Simulation summary

alpha-germanium(II) selenide [Pnma, #62], 2D form, 1-layer slab; DFT-LDA (remark: doubtful); harmonic average of the effective mass of holes over crystal directions 0.127 m_e